1. solid Fe(C12H12) (C12H12 has SMILES c1c[cH-]c(CCc2ccc[cH-]2)c1), molecular crystal, space group Pbca, 8 formula units per primitive cell: rev-vdW-DF2 mean Fe-C bond length 2.025 Å, shortest intermolecular C-H contact 2.60 Å, shortest intermolecular H-H contact 2.29 Å, shortest intermolecular C-C contact 3.59 Å, shortest intermolecular Fe-C contact 3.94 Å
2. solid Fe(C17H29)(C7H19Si2) (C17H29 has SMILES CC(C)(C)c1cc(C(C)(C)C)[c-](C(C)(C)C)c1, C7H19Si2 has SMILES C[Si](C)(C)[CH-][Si](C)(C)C), molecular crystal, space group P21/c, Z = 4 in the primitive cell: rev-vdW-DF2 mean Fe-C bond length 2.188 Å, shortest intermolecular H-H contact 2.04 Å, shortest intermolecular C-H contact 2.81 Å, shortest intermolecular C-C contact 3.45 Å